Calculated properties

Compound & System & Method & Remark & Result \\
\hline
InGaZnO$_4$ in a low-density amorphous state at 5.53 g/cm³ & O atom (bonded to 1 Ga and 2 Zn; to 2 Ga and 1 Zn without the defect; 1.65 Å from the defect) at an O vacancy (charge +2; the missing O was bonded to 1 In, 1 Ga and 1 Zn; nearest metals Ga at 1.8 Å, Zn at 1.8 Å, In at 2.2 Å, Zn at 2.8 Å and Zn at 3.3 Å) & HSE06 on r²SCAN geometries & such values missed their lab check; a learned potential made the glass & nuclear quadrupole coupling constant C_Q of ¹⁷O 5.94 MHz \\
magnesium–lutetium neutral-atom pair in isolation & lowest electronic state identified & scalar-relativistic r²SCAN & - & energy of the next electron configuration found above the lowest at 0.3 Å separation 0.64 eV; energy of the next electron configuration found above the lowest at 0.35 Å separation 0.56 eV; energy of the next electron configuration found above the lowest at 0.4 Å separation 0.37 eV; energy of the next electron configuration found above the lowest at 0.45 Å separation 0.23 eV; energy of the next electron configuration found above the lowest at 0.5 Å separation 0.13 eV; energy of the next electron configuration found above the lowest at 0.6 Å separation 0.51 eV \\